DFT results

Compound, Space group, System, Theory, Remark, Result
tetragonal Al2AsSb, P-4m2, free carriers (electrons), r2SCAN + spin-orbit coupling, -, largest ratio of power factor to scattering time at 300 K with a thermopower of at least 100 μV/K in magnitude 1.8 ×10¹⁰ W/(m K² s); largest ratio of power factor to scattering time at 600 K with a thermopower of at least 100 μV/K in magnitude 10 ×10¹⁰ W/(m K² s)
triclinic Br2PdSe6, P-1, hole carriers, HSE06 + spin-orbit coupling, -, max. power factor/τ (T = 300 K) 5.7 ×10¹⁰ W/(m K² s); max. power factor/τ (T = 600 K) 15 ×10¹⁰ W/(m K² s); max. power factor/τ (T = 900 K) 22 ×10¹⁰ W/(m K² s)
monoclinic scandium gallium nitride (ScGa3N4), Cm, hole carriers, HSE06 + spin-orbit coupling, -, max. power factor/τ (T = 300 K) 22 ×10¹⁰ W/(m K² s); max. power factor/τ (T = 600 K) 44 ×10¹⁰ W/(m K² s); max. power factor/τ (T = 900 K) 54 ×10¹⁰ W/(m K² s)
orthorhombic barium yttrium gallium telluride (Ba2YGaTe5), Cmc21, hole carriers, HSE06 + spin-orbit coupling, -, max. power factor/τ (T = 300 K) 4.3 ×10¹⁰ W/(m K² s); max. power factor/τ (T = 600 K) 11 ×10¹⁰ W/(m K² s); max. power factor/τ (T = 900 K) 17 ×10¹⁰ W/(m K² s)
Ca2VN3, C2/c, holes, HSE06 + spin-orbit coupling, -, max. power factor/τ (T = 300 K) 16 ×10¹⁰ W/(m K² s); max. power factor/τ (T = 600 K) 27 ×10¹⁰ W/(m K² s); max. power factor/τ (T = 900 K) 33 ×10¹⁰ W/(m K² s)
tetragonal silver copper sulfide (Ag3CuS2), I41/a, free carriers (electrons), HSE06 + spin-orbit coupling, -, max. power factor/τ (T = 300 K) 8.8 ×10¹⁰ W/(m K² s); max. power factor/τ (T = 600 K) 26 ×10¹⁰ W/(m K² s); max. power factor/τ (T = 900 K) 45 ×10¹⁰ W/(m K² s)
rhombohedral O6TeW, R-3, hole carriers, r2SCAN + spin-orbit coupling, -, max. power factor/τ (T = 300 K) 20 ×10¹⁰ W/(m K² s); max. power factor/τ (T = 600 K) 41 ×10¹⁰ W/(m K² s); max. power factor/τ (T = 900 K) 53 ×10¹⁰ W/(m K² s)
stannite Cu2HgGeS4, I-42m, holes, r2SCAN + spin-orbit coupling, "The undoped crystal's own electrons and holes change the coefficient by 10 μV/K or more up to 10¹⁹ per cm³ at 600 K and up to 10²⁰ at 900 K, and the second set's often at heavier doping and lower temperature too. Those values, of which some even have their sign reversed, hang on the gap, and on giving electrons and holes the same relaxation time. r2SCAN usually makes a gap too narrow. HSE06 gives these bands a gap of 1.09 eV", max. power factor/τ (T = 300 K) 16 ×10¹⁰ W/(m K² s); max. power factor/τ (T = 600 K) 45 ×10¹⁰ W/(m K² s); max. power factor/τ (T = 900 K) 72 ×10¹⁰ W/(m K² s)